First-principles data

amorphous TiO₂ surface with an OH density of 4.1 nm⁻², tricarbonyl(trimethylenemethane)ruthenium adsorbed, 1.46 nm² cell by ωB97M-V//r2SCAN+rVV10 (remark: not checked against measurements; one patch of a glass that a learned potential made) → adsorption energy of the intact molecule, negative when bound -0.87 eV
Hf single atom + V_S(top) + V_S(bottom), same column, in free-standing 1H-MoS₂ monolayer, where it lands by r2SCAN+rVV10 (remark: this method missed its lab check) → distance from the sheet's mid-plane 1.91 Å
h-BN (P63/mmc), interstitial H, at the measured lattice, charge -1, C3v symmetry, local vibrational mode: the only one, mainly a stretch of B-H by RPBE → vibrational frequency in the harmonic approximation 2550 cm-1
amorphous HfO₂ surface with an OH density of 6.7 nm⁻², reaction [C6H6N]* + HfCl4 → Cl* + [C6H6N]HfCl3 at a full inhibitor layer of aniline (bound by aniline + OH* → C6H6N* + H2O; 4.2 per nm²), less one molecule per cell,, 1.19 nm² cell, gas at 10 Pa by transition-state theory on HSE06-D3(BJ)//r2SCAN+rVV10 (remark: not checked against measurements; from a constrained structure, not a true saddle; one patch of a glass that a learned potential made; the products lie above the transition state; with estimated vibrations) → log10(k/s⁻¹) from the adsorbed state at 250 °C 5.6
bare Ru(0001), reaction Mo(cht)(CO)3 → C10H7MoO3* + H* (by C-H scission; Mo(cht)(CO)3 = tricarbonyl(cycloheptatriene)molybdenum), 1.01 nm² cell, gas at 10 Pa by transition-state theory on r2SCAN+rVV10 (remark: this method missed its lab check on sticking probabilities; assumes that the H is carried off; other bonds change too; the adsorbed molecule has a nearly broken bond) → log₁₀ of the net reaction rate per surface site (s⁻¹) at 150 °C, side reactions ignored 2.7, log₁₀ of the net reaction rate per surface site (s⁻¹) at 250 °C, side reactions ignored 4.1, log₁₀ of the net reaction rate per surface site (s⁻¹) at 350 °C, side reactions ignored 4.1, log₁₀ of the net reaction rate per surface site (s⁻¹) at 450 °C, side reactions ignored 4.1
aqueous conversion of [Fe(C4H3O6)(H2O)3] (octahedral, sextet, ligand bound by 1 alcohol O and 2 carboxyl O, protonated at alcohol O) to [Fe(C4H3O6)(H2O)4] (octahedral, sextet, ligand bound by 1 alcohol O and 1 carboxyl O, protonated at alcohol O), balanced by liquid water; ligand, in any protonation state: L-tartrate by LC-ωPBE-D3(BJ)/SMD//B3LYP-D4 with no outer waters (remark: not checked against measurements) → change in standard Gibbs free energy at 25 °C 20.3 kJ mol⁻¹
dissociative ionization of gaseous CH₃CHF into CH₃CF + H⁺ + 2 e⁻ by electron impact, parent molecule: 1-fluoroethyl radical by ωB97M-V//ωB97X-D3(BJ) (remark: not checked against measurements) → thermodynamic energy threshold E_thr at 0 K 17.11 eV
NiSi (Pnma), Ga on Ni's site by r²SCAN (remark: not checked against measurements) → E_f − E_f,min for Ga sites, Ni-rich limit bounded by zero native defect formation energy 3.89 eV, E_f − E_f,min for Ga sites, Si-rich limit bounded by zero native defect formation energy 0.00 eV, E_f − E_f,min for Ga sites at mid-range chemical potentials 1.78 eV
polar Pca2₁ phase of HfO₂ with 6.25 cat.% Sn, stress-free, one quasi-random Hf30Sn2O64 cell by HSE (remark: not checked against measurements) → bulk modulus (Voigt–Reuss–Hill average) 192 GPa, shear modulus (Voigt–Reuss–Hill average) 113 GPa
α-quartz SiO2 (P3221), C on O's site next to C on Si's site, charge +1, spin 1/2, about C1 symmetry, nucleus: O with 1 C at 1.33 Å and 1 Si at 1.67 Å, 1.33 Å from the atom with the most spin by PBEsol on HSE06 geometries → ¹⁷O Fermi contact term -8.20 MHz, uniaxial hyperfine constant b of the oxygen-17 nucleus (A∥ = a + 2b) -30.1 MHz, electric quadrupole interaction constant eQV_zz/h of O-17 -8.91 MHz, site spin magnetisation (Voronoi-cell integration) 0.169 electrons
a rearranged form of bare β-Ga2O3(010), after adsorbing 10.2 HF per nm², 1.37 nm² cell by HSE06//r2SCAN+rVV10 (remark: a rebuilt layer, which a real surface needn't reach) → VBM of the upper half of the slab vs. vacuum -9.11 eV, LUMO level of the upper half of the slab relative to vacuum -3.44 eV
[TiCl₅(H₂O)]− in water, octahedral, singlet by B3LYP-D4/C-PCM with no outer waters → shortest titanium–chlorine bond length 2.268 Å, maximum Ti–Cl bond length 2.354 Å, d(Ti–OH2) 2.215 Å
Ir, Mn_Ir center by GGA-PBEsol (remark: this method missed its lab check) → V_rel -2.3 Å^3, dE_f/dε for biaxial strain in the (111) plane, tension positive 83 meV/%, dE_f/dε (uniaxial stress ∥ [100], tensile ε > 0) 24 meV/%
transition state 2 of the In(OH)₂(H₂O)-AsH₂ + OH⁻ reaction in aqueous solution (In–As scission, cluster model of InAs), 3 further explicit waters, etchant at 1 mol/L, hydrolysis; at this point: H transfer by ωB97M-V/SMD//B3LYP-D4 → Wiberg index of the scissile In–As bond to the leaving group 0.05, IAO-derived charge of the indium center 1.55 e, IAO charge q(As) of the leaving atom -0.38 e
dissociation of RuCl₂(CO)₂ into RuCl(CO)₂ and Cl in the gas phase by PBE0-D3(BJ)//ωB97X-D3(BJ) (remark: not checked against measurements) → bond strength (BDE, 0 K) 2.83 eV
the reaction CHOH* → CH* + OH* on Si-terminated MnP-type RhSi(011) (axes b < a < c) by harmonic transition-state theory on rev-vdW-DF2 (remark: this method missed its lab check on barriers) → lg(k_fwd/s⁻¹) at 200 °C 7.7, lg(k_fwd/s⁻¹) at 300 °C 8.5, lg(k_fwd/s⁻¹) at 400 °C 9.1, log10 of the reverse reaction rate per site in s⁻¹ at unit coverages and 300 °C 0.7
gaseous GeF2Br, name: bromodifluorogermyl radical by ωB97M-V//ωB97X-D3(BJ) → Ge 4s component of the MO emptied upon vertical ionization 29 %, Br 4p component of the MO emptied upon vertical ionization 27 %, Ge 4p component of the MO emptied upon vertical ionization 23 %, F 2p component of the MO emptied upon vertical ionization 17 %, contribution from outside the free atoms' occupied shells to the orbital emptied by vertical ionisation 4 %, r.m.s. radius of the orbital that loses an electron on vertical ionisation 1.9 Å
single-atom Sc on a free-standing graphene monolayer with a C divacancy by rev-vdW-DF2 on r2SCAN+rVV10 geometries (remark: the same calculation in r2SCAN+rVV10 missed its lab check) → E_b at the lowest-energy site, relative to the free atom (positive = bound) 5.28 eV, transition-state energy for penetration relative to the free atom -4.20 eV, lowest-energy-site energy with respect to an adatom on the pristine monolayer -3.73 eV, transition-state energy for passing through the sheet, relative to an adatom on the pristine sheet -2.66 eV
Te segregated at the Σ5 (310)[001] symmetric tilt grain boundary in fcc Ag, substituting for Ag 1.3 Å from the boundary plane, one solute atom per 1.07 nm² by r²SCAN (remark: this method missed its lab check) → segregation energy ΔE_seg from a bulk Ag substitutional site (negative if bound) -0.56 eV
t-ZrO₂, Se_O center by DD-RSH-CAM (remark: this charge state isn't settled) → nearest-neighbour Se–O distance, charge state +6 1.70 Å, magnitude of the Se displacement from its lattice site for defect charge +6 1.95 Å, nearest-neighbour Se–O distance, charge state +2 1.81 Å, magnitude of the Se displacement from its lattice site for defect charge +2 0.39 Å, nearest-neighbour Se–Zr distance, charge state 0 2.49 Å, magnitude of the Se displacement from its lattice site for defect charge 0 0.34 Å
bare Mo(110) as against amorphous SiO₂ with 4.1 × 10¹⁴ OH/cm², initial uptake of Mo(CO)6 after the inhibitor aniline (100 Pa; a full layer wherever it stays), precursor at 10 Pa by transition-state theory on r2SCAN+rVV10 (no better than guessing on published processes) (remark: this method missed its lab check on sticking probabilities; first steps on ideal surfaces, not a film's selectivity; one patch of a glass that a learned potential made; the slab has a lower form; this approach missed its lab check on selectivity; uptake on Mo(110) may be too low) → lg of the substrate-to-substrate uptake rate ratio, Mo(110) divided by SiO₂, T = 150 °C -6.8, lg of the substrate-to-substrate uptake rate ratio, Mo(110) divided by SiO₂, T = 250 °C -6.1, lg of the substrate-to-substrate uptake rate ratio, Mo(110) divided by SiO₂, T = 350 °C -5.7
isolated system of one neutral argon atom and one neutral selenium atom, lowest electronic state found, relative to the separate atoms by scalar-relativistic LDA (remark: not checked against measurements) → potential energy of interaction with the atoms 0.5 Å apart 1176.8 eV, potential energy of interaction with the atoms 0.6 Å apart 650.2 eV, potential energy of interaction with the atoms 0.7 Å apart 393.8 eV, potential energy of interaction with the atoms 0.8 Å apart 254.9 eV, potential energy of interaction with the atoms 0.9 Å apart 168.9 eV, potential energy of interaction with the atoms 1 Å apart 112.0 eV
dissociative electron attachment to gas-phase CuBr producing Cu⁻ and Br by CCSD(T)//ωB97X-D3(BJ) (remark: not checked against measurements; includes a large, rough spin-orbit shift) → thermodynamic energy threshold E_thr at 0 K 2.04 eV
ZrSiTe (#129), r2SCAN structure by PBEsol + Boltzmann transport with a constant relaxation time (remark: the same calculation in r2SCAN missed its lab check on Hall coefficients for a constant mean free path; without dispersion, so weakly bound layers or chains may lie too far apart; so anisotropic that a polycrystal's value can lie far from the mean) → ordinary R_H (B ∥ a, B → 0, 295 K) -7.54 ×10⁻¹⁰ m³/C, initial slope dρ_H/dB of the ordinary Hall resistivity at 295 K for B ∥ c (negative if electron-like) 1.87 ×10⁻¹⁰ m³/C, ordinary Hall coefficient R_0 in the weak-field limit at 295 K, averaged over directions (negative for electron-like carriers) -4.40 ×10⁻¹⁰ m³/C